DFT results

C5H6AgN3O3 (space group P1, triclinic) | r²SCAN+rVV10 | ⟨V_Bader⟩(Ag) 21.1 Å^3 | ⟨V_Bader⟩(C) 9.8 Å^3 | ⟨V_Bader⟩(O) 15.5 Å^3 | ⟨V_Bader⟩(N) 10.4 Å^3 | ⟨V_Bader⟩(H) 5.0 Å^3
Tb6NiBr10 (space group P-1) | r²SCAN+rVV10 | ⟨V_Bader⟩(Tb) 18.0 Å^3 | ⟨V_Bader⟩(Ni) 29.2 Å^3 | ⟨V_Bader⟩(Br) 37.4 Å^3